{"compound": "monoclinic CdSSe5Zn5", "space_group": "Cm", "system": "neutral zinc vacancy (V(Zn)) (site 2 of 5), 36 atoms per supercell", "method": "DD-r2SCANH", "remark": "doubtful: the k-mesh, or the interpolation on it, may be too coarse", "net spin moment of the cell [μB]": 2, "largest spin moment on one atom [μB]": 0.237}
{"compound": "rhombohedral BiCl6Li2Rb", "space_group": "R-3", "system": "lead incorporated on the bismuth sublattice (Pb(Bi)), substitution level 1/4", "method": "r2SCAN+rVV10", "net spin moment of the cell [μB]": 1, "largest spin moment on one atom [μB]": 0.196}
{"compound": "rhombohedral BiF6Rb3", "space_group": "R3", "system": "neutral fluorine vacancy (V(F)) (site 2 of 2), 30 atoms per supercell", "method": "r2SCAN+rVV10", "net spin moment of the cell [μB]": 1, "largest spin moment on one atom [μB]": 0.159}
{"compound": "hexagonal CsI3V", "space_group": "P63/mmc", "system": "neutral vanadium vacancy (Vac(V)), 30 atoms per supercell", "method": "r2SCAN", "remark": "not the ground state", "net spin moment of the cell [μB]": 13, "largest spin moment on one atom [μB]": 2.648}
{"compound": "orthorhombic Br4KPdRb", "space_group": "Pmmm", "system": "neutral potassium vacancy (V(K)), 28 atoms per supercell", "method": "r2SCAN", "net spin moment of the cell [μB]": 1, "largest spin moment on one atom [μB]": 0.122}
{"compound": "tetragonal Al3NP2", "space_group": "P-4m2", "system": "silicon incorporated on the phosphorus sublattice (Si(P)) (site 3 of 3), substitution level 1/16", "method": "PBEsol", "remark": "doubtful", "net spin moment of the cell [μB]": 0.111, "largest spin moment on one atom [μB]": 0.033}
{"compound": "trigonal Mo2Se2Te4Ti", "space_group": "P3m1", "system": "antimony incorporated on the tellurium sublattice (Sb(Te)) (site 2 of 4), substitution level 1/16", "method": "rVV10", "remark": "doubtful", "net spin moment of the cell [μB]": 0.148, "largest spin moment on one atom [μB]": 0.114}
{"compound": "tetragonal AuNa3O2", "space_group": "P42/mnm", "system": "cadmium incorporated on the gold sublattice (Cd(Au)), substitution level 1/8", "method": "r2SCAN", "net spin moment of the cell [μB]": 1, "largest spin moment on one atom [μB]": 0.142}
{"compound": "rhombohedral GeHfO3", "space_group": "R3m", "system": "silver incorporated on the germanium sublattice (Ag(Ge)), substitution level 1/7", "method": "MS-B86bl", "net spin moment of the cell [μB]": 1, "largest spin moment on one atom [μB]": 0.094}
{"compound": "8H-CSi", "space_group": "P63mc", "system": "selenium incorporated on the carbon sublattice (Se(C)) (site 4 of 4), Se doping level: 12.5%", "method": "r2SCAN", "remark": "doubtful", "net spin moment of the cell [μB]": 0.151, "largest spin moment on one atom [μB]": 0.131}
{"compound": "rhombohedral CaCl6In2Pb", "space_group": "R3", "system": "neutral indium interstitial (In(i)), 30 atoms per supercell", "method": "r2SCAN", "net spin moment of the cell [μB]": 0.997, "largest spin moment on one atom [μB]": 0.184}
{"compound": "orthorhombic Mg3MnO4", "space_group": "Pmmm", "system": "fluorine incorporated on the oxygen sublattice (F(O)) (site 1 of 3), substitution level 1/16", "method": "r2SCAN", "remark": "doubtful", "net spin moment of the cell [μB]": 0.001, "largest spin moment on one atom [μB]": 4.427}
{"compound": "monoclinic Cr3K2O10", "space_group": "P21/c", "system": "neutral oxygen vacancy (V(O)) (site 4 of 10), 60 atoms per supercell", "method": "TASK", "net spin moment of the cell [μB]": 2, "largest spin moment on one atom [μB]": 1.169}
{"compound": "NbFeSe2", "space_group": "P21/c", "system": "Mn substituting for Fe, 1 in 8", "method": "HSE06+D3(BJ)", "net spin moment of the cell [μB]": 15.35, "largest spin moment on one atom [μB]": 3.669}
{"compound": "trigonal MoS3SeW", "space_group": "P-3m1", "system": "iodine incorporated on the selenium sublattice (I(Se)), substitution level 1/6", "method": "rVV10", "remark": "doubtful: the moment doesn't fit the electron count, so bands are partly filled on this k-mesh", "net spin moment of the cell [μB]": 0.625, "largest spin moment on one atom [μB]": 0.126}
{"compound": "monoclinic Hf2S8SnV", "space_group": "P2/m", "system": "neutral sulfur vacancy (Vac(S)) (next to 1 Hf and 2 V), 36 atoms per supercell", "method": "r2SCAN", "net spin moment of the cell [μB]": 5, "largest spin moment on one atom [μB]": 1.861}
{"compound": "ferroelectric orthorhombic HfO2", "system": "hydrogen incorporated on the oxygen sublattice (H(O)) (4-fold site), substitution level 1/16", "method": "r2SCAN", "net spin moment of the cell [μB]": 1, "largest spin moment on one atom [μB]": 0.090}
{"compound": "tetragonal Al2Se2Te", "space_group": "I41md", "system": "bismuth incorporated on the selenium sublattice (Bi(Se)), substitution level 1/16", "method": "TM", "net spin moment of the cell [μB]": 1, "largest spin moment on one atom [μB]": 0.210}
{"compound": "monoclinic Cl4GeMn", "space_group": "C2/m", "system": "neutral chlorine-on-germanium antisite defect (Cl(Ge)), 36 atoms per supercell", "method": "r2SCAN", "net spin moment of the cell [μB]": 29, "largest spin moment on one atom [μB]": 4.538}
{"compound": "BrCaO", "system": "tellurium incorporated on the bromine sublattice (Te(Br)) in a sheet, substitution level 1/8", "method": "r2SCAN", "net spin moment of the cell [μB]": 1, "largest spin moment on one atom [μB]": 0.641}
{"compound": "triclinic FeO4P", "space_group": "P-1", "system": "neutral oxygen vacancy (V(O)) (site 3 of 4), 36 atoms per supercell", "method": "PBEsol", "net spin moment of the cell [μB]": 0.000, "largest spin moment on one atom [μB]": 3.782}
{"compound": "tetragonal As3CsMg4", "space_group": "P4/mmm", "system": "neutral arsenic vacancy (V(As)) (8-fold site), 32 atoms per supercell", "method": "r2SCAN", "remark": "doubtful", "net spin moment of the cell [μB]": 0.998}
{"compound": "orthorhombic Cd2MgS2Se", "space_group": "Imm2", "system": "bismuth incorporated on the selenium sublattice (Bi(Se)), substitution level 1/5", "method": "r2SCAN+D3(BJ)-ATM", "net spin moment of the cell [μB]": 1, "largest spin moment on one atom [μB]": 0.289}
{"compound": "Mg2Co3CuO8", "space_group": "R3m", "system": "neutral Cu-on-Mg antisite (6-fold site), 28-atom cell", "method": "r2SCAN", "net spin moment of the cell [μB]": 5, "largest spin moment on one atom [μB]": 0.897}